When the reaction O-H* + LaCp3 → O-La(C5H5)2* + CpH (LaCp3 = tris(cyclopentadienyl)lanthanum) at a full inhibitor layer of butanethiol (bound by BuSH + OH* → C4H9S* + H2O; 3.3 per nm²) on amorphous HfO$_{2}$ with 6.7 OH/nm² (1.19 nm² surface unit cell) is calculated with rev-vdW-DF2//r2SCAN+rVV10 (remark: not checked against measurements; one patch of a glass that a learned potential made; the inhibitors move aside, over an unknown barrier), the transition-state energy (relative to the separated reactants) is 0.78 eV, the activation barrier (from the adsorbed state) is 1.73 eV, the shift of the transition-state energy by the inhibitor (inhibited less uninhibited surface, each at its best site) is 1.66 eV, the reaction energy (from the separated reactants to the adsorbed products) is 0.48 eV and the reaction energy (from the separated reactants to the separated products) is 0.47 eV.

We ran r2SCAN+rVV10 on the reaction Si(OH)(OtBu)3 → Si(OH)(OtBu)2* + OtBu* (Si(OH)(OtBu)3 = tris(tert-butoxy)(hydroxy)silane) at a full inhibitor layer of (dimethylamino)trimethylsilane (bound by SiMe3(NMe2) → SiC5H14N* + ½ H2; 2.0 per nm²) on bare W(110) surface (1.48 nm² surface unit cell) (remark: not checked against measurements; from a constrained structure, not a true saddle; the inhibitors move aside, over an unknown barrier) and found that its transition-state energy (relative to the separated reactants) is 5.75 eV, its activation barrier (from the adsorbed state) is 6.61 eV and its shift of the transition-state energy by the inhibitor (inhibited less uninhibited surface, each at its best site) is 7.62 eV.

We ran optB88-vdW//r2SCAN+rVV10 on the reaction Ru(tmm)(CO)3 → Ru(tmm)(CO)2* + CO* (Ru(tmm)(CO)3 = tricarbonyl(trimethylenemethane)ruthenium) at a full inhibitor layer of butylsilane (bound by SiH3(nBu) → SiC4H10* + H2; 6.3 per nm²), less one molecule per cell, on bare Ru(0001) (1.57 nm² cell) (remark: not checked against measurements; a higher saddle may lie on the way; a spectator ligand has slipped on or left its metal; from a constrained structure, not a true saddle; other bonds change too; the inhibitors move aside, over an unknown barrier; the reference layer relaxed to a lower form) and found that its transition-state energy (relative to the separated reactants) is 2.91 eV, its activation barrier (from the adsorbed state) is 3.49 eV and its shift of the transition-state energy by the inhibitor (inhibited less uninhibited surface, each at its best site) is 6.06 eV.

When the reaction RuCpEt(CO)2 → Ru(C5H5)Et(CO)* + CO (RuCpEt(CO)2 = dicarbonyl(cyclopentadienyl)(ethyl)ruthenium) at a full inhibitor layer of bis(dimethylamino)dimethylsilane (bound by SiMe2(NMe2)2 + H* → SiC4H12N* + C2H7N; 2.1 per nm²) on amorphous SiO$_{2}$ with 4.1 OH/nm² (1.45 nm² surface unit cell) is calculated with rev-vdW-DF2//r2SCAN+rVV10 (remark: not checked against measurements; from a constrained structure, not a true saddle; one patch of a glass that a learned potential made; the slab has a lower form), the transition-state energy (relative to the separated reactants) is 2.29 eV, the activation barrier (from the adsorbed state) is 3.01 eV and the shift of the transition-state energy by the inhibitor (inhibited less uninhibited surface, each at its best site) is 0.88 eV.

When the reaction Mo(CO)6 → Mo(CO)5* + CO* at a full inhibitor layer of octylphosphonic acid (bound by OctPO3H2 → PC8H18O3* + ½ H2; 5.0 per nm²), less one molecule per cell, on bare TiN(100) surface (1.78 nm² surface unit cell) is calculated with r2SCAN+rVV10 (remark: not checked against measurements; a surface atom is drawn up, over an unknown barrier; from a constrained structure, not a true saddle; its electronic state is in doubt), the transition-state energy (relative to the separated reactants) is 6.41 eV, the activation barrier (from the adsorbed state) is 7.00 eV and the shift of the transition-state energy by the inhibitor (inhibited less uninhibited surface, each at its best site) is 7.50 eV.

When the reaction Ru(EtCp)2 → C14H17Ru* + H* (by C-H scission; Ru(EtCp)2 = bis(ethylcyclopentadienyl)ruthenium) at a full inhibitor layer of 1-hexene (bound by BuCHCH2 → C6H11* + ½ H2; 2.7 per nm²) on bare Cu(111) surface (1.48 nm² surface unit cell) is calculated with optB88-vdW//r2SCAN+rVV10 (remark: not checked against measurements; an unconfirmed saddle), the transition-state energy (relative to the separated reactants) is 0.67 eV, the activation barrier (from the adsorbed state) is 1.77 eV and the shift of the transition-state energy by the inhibitor (inhibited less uninhibited surface, each at its best site) is 0.50 eV.

We ran optB88-vdW//r2SCAN+rVV10 on the reaction O-H* + HfCp(NMe2)3 → O-Hf(C5H5)(NMe2)2* + HNMe2 (HfCp(NMe2)3 = (cyclopentadienyl)tris(dimethylamido)hafnium) on hydroxylated hexagonal La$_{2}$O$_{3}$(0001) (10.0 OH/nm²) (1.20 nm² surface unit cell) (remark: r2SCAN+rVV10 missed its lab check on barriers; the slab has a lower form; the surface has many forms, and lower ones may exist) and found that its transition-state energy (relative to the separated reactants) is -1.09 eV.

When the reaction Ru(tmm)(CO)3 → RuC6H6O2* + CO* (Ru(tmm)(CO)3 = tricarbonyl(trimethylenemethane)ruthenium) at a full inhibitor layer of butanethiol (bound by BuSH → C4H9S* + ½ H2; 5.0 per nm²) on (2×1)-O/Mo(110) with 1/2 ML of O at 3-fold sites (1.82 nm² surface unit cell) is calculated with optB88-vdW//r2SCAN+rVV10 (remark: not checked against measurements; a structure isn't fully relaxed; from a constrained structure, not a true saddle), the transition-state energy (relative to the separated reactants) is 3.23 eV, the activation barrier (from the adsorbed state) is 3.96 eV and the shift of the transition-state energy by the inhibitor (inhibited less uninhibited surface, each at its best site) is 3.63 eV.